* unsupported 2-cation-layer slab model of the brookite TiO2 (001) surface, orientation given in the axes of a 9.2 × 5.4 × 5.1 Å cell, both faces clean: one-shot HSE06 on r2SCAN+rVV10 orbitals and geometries (remark: not checked against measurements; these methods wrongly put other TiO2 phases below rutile) energy of the crystal that it was cut from relative to the bulk rutile (P42/mnm) phase -42.7 meV per cation